Calculated properties

We ran HSE06 on a substitutional Mg impurity at the B site paired with a N vacancy (Mg_B–V_N) in boron nitride (BN) in F-43m, no. 216 (charge +1, spin 1/2, about C3v symmetry, nucleus: N with 4 B at 1.48 to 1.61 Å, 1.48 Å from the atom with the most spin, mean of 3 alike) and found that its a_iso(¹⁴N) is 0.27 MHz, its ¹⁴N dipolar HFCC A_dip (A∥ = A_iso + 2A_dip) is 1.39 MHz, its ¹⁴N nuclear quadrupole coupling constant is -0.50 MHz, its asymmetry parameter η is 0.62, its ∫(ρ↑ − ρ↓) dV over the atom's Voronoi cell is 0.020 electrons and its p-orbital spin population in the atom's PAW sphere is 0.011 electrons. We ran HSE06 on a substitutional Mg impurity at the Al site paired with a substitutional Y impurity at the Al site (Mg_Al–Y_Al) in wurtzite aluminium nitride (charge +1, spin 1, about C1 symmetry, nucleus: N with 2 Al at 1.88 to 1.91 Å, 1 Mg at 2.10 Å and 1 Y at 2.19 Å, with the most spin) and found that its a_iso(¹⁴N) is 13.0 MHz, its ¹⁴N dipolar HFCC A_dip (A∥ = A_iso + 2A_dip) is 16.5 MHz, its ¹⁴N nuclear quadrupole coupling constant is 4.94 MHz, its asymmetry parameter η is 0.18, its ∫(ρ↑ − ρ↓) dV over the atom's Voronoi cell is 0.735 electrons and its s-orbital spin population in the atom's PAW sphere is 0.019 electrons. We ran r2SCAN on HSE06 geometries on a substitutional B impurity at the Ga site paired with interstitial Ga (B_Ga–Ga_i) in hexagonal gallium mononitride (charge 0, spin 1/2, about Cs symmetry, nucleus: N with 1 B at 1.32 Å and 2 Ga at 1.88 Å, with the most spin) (remark: in a test radical the isotropic part was over 25% off the all-electron value) and found that its a_iso(¹⁴N) is 23.1 MHz and its ¹⁴N dipolar HFCC A_dip (A∥ = A_iso + 2A_dip) is 17.0 MHz. When a substitutional Ni impurity at the Si site (Ni_Si) in sinoite (disilicon dinitride oxide) (charge +1, spin 5/2, about C1 symmetry, nucleus: N with 2 Si at 1.75 Å and 1 Ni at 1.85 Å, 1.85 Å from the atom with the most spin) is calculated with r2SCAN on HSE06 geometries (remark: in a test radical the isotropic part was over 25% off the all-electron value), the a_iso(¹⁴N) is 13.6 MHz and the ¹⁴N dipolar HFCC A_dip (A∥ = A_iso + 2A_dip) is 4.56 MHz. We ran DD-PBE0 on HSE06 geometries on Ga on As's site next to N on As's site in zinc-blende GaAs in F-43m (charge +1, spin 1/2, about C1 symmetry, nucleus: N with 4 Ga at 2.03 to 2.07 Å, part of the defect, 3.99 Å from the atom with the most spin) and found that its a_iso(¹⁴N) is -0.40 MHz, its ¹⁴N dipolar HFCC A_dip (A∥ = A_iso + 2A_dip) is 0.33 MHz, its ¹⁴N nuclear quadrupole coupling constant is -0.23 MHz and its ∫(ρ↑ − ρ↓) dV over the atom's Voronoi cell is 0.003 electrons. We ran DD-PBE0 on HSE06 geometries on N on O's site next to Ta on Hf's site in HfO2 in Pca21 (charge +1, spin 1/2, on the O site with 3 Hf at a mean 2.10 Å, about C1 symmetry, nucleus: N with 1 Ta at 2.00 Å and 2 Hf at 2.25 to 2.26 Å, part of the defect and with the most spin) (remark: the electron may be partly the host's own) and found that its a_iso(¹⁴N) is 20.1 MHz, its ¹⁴N dipolar HFCC A_dip (A∥ = A_iso + 2A_dip) is 36.8 MHz, its ¹⁴N nuclear quadrupole coupling constant is 5.59 MHz and its ∫(ρ↑ − ρ↓) dV over the atom's Voronoi cell is 0.820 electrons. When an Ir interstitial defect (Ir_i) in beta-trisilicon tetranitride (charge +2, spin 1/2, about Ci symmetry, nucleus: N with 3 Si at 1.75 to 1.76 Å and 1 Ir at 2.53 Å, 2.53 Å from the atom with the most spin, mean of 2 alike) is calculated with DD-PBE0 on HSE06 geometries, the a_iso(¹⁴N) is 20.1 MHz, the ¹⁴N dipolar HFCC A_dip (A∥ = A_iso + 2A_dip) is 6.45 MHz, the ¹⁴N nuclear quadrupole coupling constant is -1.21 MHz and the ∫(ρ↑ − ρ↓) dV over the atom's Voronoi cell is 0.118 electrons. When a substitutional N impurity at the O site paired with a substitutional N impurity at the O site (N_O–N_O) in rutile tin(IV) oxide in P42/mnm, no. 136 (charge +2, spin 1, about C1 symmetry, nucleus: N with 1 N at 1.28 Å and 2 Sn at 2.12 to 2.34 Å, part of the defect and with the most spin) is calculated with DD-PBE0 on HSE06 geometries, the a_iso(¹⁴N) is 16.8 MHz, the ¹⁴N dipolar HFCC A_dip (A∥ = A_iso + 2A_dip) is -12.0 MHz and the ∫(ρ↑ − ρ↓) dV over the atom's Voronoi cell is 0.882 electrons.